At the PBE level, the (101) surface of Zr2Ni (I4/mcm) (10.0 Å film) shows a density of states within about 0.2 eV of the Fermi level of 1.140 states/eV per atom.

At the HSE06 level, La₂LuO₆Y (No. 6) shows a calculated widest gap near the Fermi level of 5.481 eV and a calculated gap between filled and empty levels of 5.481 eV.

At the PBE level, AlGaNP (No. 17) shows a volume of 15.5 Å³/atom.

At the PBEsol level, the point defect Te_Ag× in AgKTe (No. 129) (24-atom cell, from the pure elements) shows a formation energy of 1.55 eV.

According to PBEsol, Ge₂HfSi₂Ti (110) (No. 22) (6.5 Å film) has a mean distance to the nearest neighbour of 2.484 Å, a distance between the film's outermost nuclei of 6.072 Å and a shortest distance between two atoms of 2.431 Å.

According to r2SCAN, a neutral O vacancy (site 4 of 8) in NbWTi2O8 (Pm) (24-atom cell) has a mean outward shift of the defect site's first shell of neighbours of 0.019 Å and a largest shift of a host atom of 0.233 Å.

According to PBE, the point defect Cuᵢ× in cubic SZn (32-atom cell) has a largest shift of a host atom of 0.096 Å.

According to r2SCAN, the point defect Au_Os in Os₂Si₂Th (No. 139) (1 in 10) has a substitution energy of 0.82 eV.

According to PBE+D3(BJ), 4H-SnS2 (P63mc) has a volume of 22.5 Å³/atom.

According to PET-OMat-S (machine-learned potential), Ge₄NbTi (No. 22) has a shear modulus (Hill average) of 83.74 GPa, a Young's modulus (Hill average) of 205.2 GPa, a Poisson's ratio (Hill average) of 0.225, a longitudinal speed of sound in a polycrystal of 5.691 km/s, a transverse speed of sound in a polycrystal of 3.389 km/s and an elastic Debye temperature of 439.9 K.

According to PBE, a neutral Zn vacancy in Na2ZnS2 (Ibam) (30-atom cell, from the pure elements) has a formation energy of 3.56 eV.

At the r2SCAN level, the (001) surface of NaMgF3 (Pnma) (5.3 Å film) shows a surface energy of 0.76 J/m2.

At the LDA level, AlPdScZn (110) (No. 216) (4.5 Å film) shows a density of states within about 0.2 eV of the Fermi level of 0.656 states/eV per atom.

According to PBE, NiPd (11-20) (No. 166) (6.7 Å film) has a surface energy of 1.68 J/m2.

According to PBE0@PBE, Mg₃P₂ (No. 224) has a calculated smallest direct gap of 2.519 eV. When Mg3P2 (Ia-3) is measured, the band gap is 1.6 eV (approximate value).

According to LDA, Pt₂Si₂Th (100) (No. 129) (6.4 Å film) (remark: doubtful) has a density of states within about 0.2 eV of the Fermi level of 0.608 states/eV per atom.

At the PBE0@PBE level, CdTe₂Zn (11-20) (No. 160) (8.8 Å film) shows an ionization potential of 6.08 eV.

According to PBE, the (11-20) surface of InGaAlAs3 (P3m1) (4.2 Å film) has a surface energy of 0.42 J/m2.

According to PET-OMAD-S (machine-learned potential), MoN₂Ti (No. 187) has a bulk modulus of 296 GPa.

At the LDA level, a free-standing 2D crystal of In₂Te₅ (No. 36) (2 layers) shows an electron affinity of 4.23 eV.

According to PBEsol+D3, AgLiNa₂O₂ (No. 15) has a volume of 14.1 Å³/atom.

According to PBE, As₂PtZn (No. 160) has a calculated band gap of 0.00 eV.

At the PBEsol level, the (11-20) surface of LiNiOS (R3m) (9.1 Å film) shows a surface energy of 0.85 J/m2.

At the PBE+D3(BJ) level, a neutral S-on-Se antisite in HfSSe (P2/m) (24-atom cell) shows a mean outward shift of the defect site's first shell of neighbours of -0.022 Å and a largest shift of a host atom of 0.024 Å.

At the PBE level, HgMg₄Se₂Te₆Zn₃ (No. 8) shows a volume of 31.0 Å³/atom.

According to WC, a free-standing 2D crystal of Se₄TaW (No. 12) (3 layers) has a density of states within about 0.2 eV of the Fermi level of 0.535 states/eV per atom.

At the PBEsol level, the point defect Vac_Mg× (site 4 of 5) in Mg₅O₆Zn (No. 8) (36-atom cell) shows a net spin moment of the cell of 2 μB and a largest spin moment on one atom of 0.182 μB.

At the LDA level, Cu₆GaSn (No. 187) (remark: doubtful: it includes the strain energy of another functional's geometry) shows a formation energy of -0.02 eV/atom.

According to LDA, Pb₅Sb (10-10) (No. 155) (6.9 Å film) (remark: doubtful) has a density of states within about 0.2 eV of the Fermi level of 0.353 states/eV per atom.

According to SCAN, the (110) surface of Ga2PAs (C2/m) (7.6 Å film) (remark: doubtful: it includes the strain energy of another functional's geometry) has a surface energy of 0.98 J/m2.

According to PBE, GaO₃Sc (100) (No. 12) (6.3 Å film) has a surface energy of 0.47 J/m2.

At the HSEsol level, ClCrO₄Sr₂ (No. 57) shows a calculated gap between filled and empty levels of 2.192 eV and a largest spin moment on one atom of 0.933 μB.